DFT results

* monoclinic ZrO2 (space group #14), F(O)-H(i) associate: HSE06 hybrid DFT E(0/+2) - E_VBM 3.77 eV, E_CBM - E(0/+2) 1.44 eV
* GaRuO4 (space group #14), neutral v(O), site 4e at 0.16 0.19 0.35, O-rich: r2SCAN meta-GGA E_f 2.20 eV